First-principles data

crystal  space group  case  theory  valence band maximum below the vacuum level [eV]  lab value
(001)-oriented MgCl<sub>2</sub>·H<sub>2</sub>O surface  Pnma  terminated by H over O, from the bulk band edges  r2SCAN+rVV10  7.03  -
AgNi(SO4)2  P-1  (010) surface, ending in O (out of SO) over S (out of SO) and O, from the bulk band edges  r2SCAN meta-GGA  8.62  -
cesium uranium oxide (Cs<sub>2</sub>U<sub>2</sub>O<sub>7</sub>)  C2/m  (20-1) face, terminated by O over O and U, from the bulk band edges  r2SCAN meta-GGA  4.87  -
(10-1)-oriented 4M-YSeF surface  -  terminated by Se (out of YSe) over F, from the bulk band edges  HSE06 hybrid DFT  6.25  -
magnesium gallium tin nitride (MgGa<sub>2</sub>SnN<sub>4</sub>)  I-42m  (110) face, terminated by Ga<sub>2</sub>N<sub>2</sub> over MgSnN<sub>2</sub>, from the bulk band edges  r2SCAN meta-GGA  6.41  -
(011)-oriented FeTeO<sub>3</sub>F surface  P2<sub>1</sub>/c  terminated by F over F and TeO, from the bulk band edges  r2SCAN+U  8.10  -
calcium nickel manganese oxide (Ca<sub>3</sub>NiMnO<sub>6</sub>)  R-3c  (10-11) face, terminated by O over CaNi, from the bulk band edges  r2SCAN+U  5.10  -
(2-1-16)-oriented Si<sub>5</sub>O<sub>25</sub>P<sub>6</sub> surface  R-3  terminated by O (out of 3 O) over 2 O, SiO, 2 O (out of 3 O) and O, from the bulk band edges  r2SCAN meta-GGA  10.52  -
indium vanadium oxide (InVO<sub>4</sub>)  Cmcm  (011) face, terminated by 2 O over 2 O and V, from the bulk band edges  r2SCAN meta-GGA  8.38  -
(112)-oriented SnCdAg<sub>2</sub>Se<sub>2</sub>S<sub>2</sub> surface  Fmm2  terminated by SnCdAg2Se2S2 over SnCdAg2Se2S2, from the bulk band edges  HSE06 hybrid DFT  6.15  -
manganese hafnium oxide (MnHfO<sub>3</sub>)  R-3  (10-17) face, terminated by O over Mn, O and HfO, from the bulk band edges  HSE06 hybrid DFT  6.47  -
K3(CO3)F  R-3c  (0001) surface, ending in half a plane of F over K3CO3, from the bulk band edges  HSE06 hybrid DFT  5.64  -
copper indium tin selenide (CuInSnSe<sub>4</sub>)  I-4  (001) face, terminated by half a plane of Sn over 2 Se, from the bulk band edges  r2SCAN+rVV10  5.13  -
(100)-oriented perovskite SnBaO<sub>3</sub> surface  -  terminated by BaO over SnO<sub>2</sub>, from the bulk band edges  HSE06 hybrid DFT  4.75  SnBaO3 (Pm-3m): ionisation energy 7.01 eV
CdCN2  R-3m  (11-20) surface, ending in CdCN2 over CdCN2, from the bulk band edges  r2SCAN meta-GGA  5.08  -
(010)-oriented Na<sub>2</sub>Al<sub>2</sub>Si<sub>3</sub>O<sub>10</sub>·2H<sub>2</sub>O surface  Fdd2  terminated by H over AlO, from the bulk band edges  r2SCAN meta-GGA  7.70  -
SnGeSe2  Pmc21  (110) surface, ending in Se over Se and SnGe, from the bulk band edges  HSE06 hybrid DFT  5.30  -
zinc titanium oxide (Zn<sub>2</sub>TiO<sub>4</sub>)  P4<sub>3</sub>22  (110) face, terminated by half a plane of Zn over O, from the bulk band edges  r2SCAN meta-GGA  6.47  -
(011)-oriented ordered Ba<sub>2</sub>SiTe<sub>2.5</sub>Se<sub>1.5</sub> surface  P1  terminated by Ba over Te, from the bulk band edges  HSE06 hybrid DFT  4.35  -
(010)-oriented FeSbO<sub>4</sub> surface  Cmmm  terminated by O over FeSbO<sub>2</sub>, from the bulk band edges  r2SCAN+U  8.06  -
calcium vanadium oxide (CaVO<sub>3</sub>)  P-1  (001) face, terminated by Ca over 3 O, from the bulk band edges  r2SCAN+U  2.97  -
(010)-oriented wurtzite-derived ZnSiN<sub>2</sub> surface  -  terminated by N over ZnSi, from the bulk band edges  r2SCAN meta-GGA  6.58  -
(10-10)-oriented ordered Mg<sub>0.2</sub>Zn<sub>0.8</sub>O surface  P3m1  terminated by Zn<sub>5</sub>O<sub>5</sub> over Mg<sub>2</sub>Zn<sub>3</sub>O<sub>5</sub>, from the bulk band edges  r2SCAN meta-GGA  6.17  -
magnesium indium fluoride (MgIn<sub>2</sub>F<sub>4</sub>)  C2/c  (110) face, terminated by In over F, from the bulk band edges  HSE06 hybrid DFT  4.20  -
(001)-oriented SrB<sub>2</sub>S<sub>4</sub> surface  P2<sub>1</sub>/c  terminated by Sr over BS, from the bulk band edges  r2SCAN meta-GGA  5.51  -
(001)-oriented Cr<sub>2</sub>TeO<sub>6</sub> surface  P4<sub>2</sub>/mnm  terminated by half a plane of TeO<sub>2</sub> over CrO<sub>2</sub>, from the bulk band edges  HSE06 hybrid DFT  7.17  -
calcium palladium oxide (Ca<sub>4</sub>PdO<sub>6</sub>)  R-3c  (11-20) face, terminated by Ca<sub>2</sub>O<sub>2</sub> over Ca, from the bulk band edges  HSE06 hybrid DFT  5.25  -
(101)-oriented ordered Mg<sub>0.5</sub>Zn<sub>0.5</sub>SiAs<sub>2</sub> surface  I-4  terminated by half a plane of As over Zn, from the bulk band edges  r2SCAN meta-GGA  4.98  -
lithium beryllium antimonide (LiBeSb)  P6<sub>3</sub>mc  (11-20) face, terminated by LiBeSb over LiBeSb, from the bulk band edges  r2SCAN meta-GGA  3.85  -
calcium lanthanum oxide (CaLa<sub>2</sub>O<sub>4</sub>)  Pnma  (101) face, terminated by LaO over Ca, from the bulk band edges  HSE06 hybrid DFT  5.28  -
Li2CdSiS4  Pmn21  (120) surface, ending in Li over S, Cd, half a plane of S and S, from the bulk band edges  r2SCAN meta-GGA  6.13  -
K2Te3  Pnma  (201) surface, ending in 2 Te over Te, from the bulk band edges  r2SCAN+rVV10  4.35  -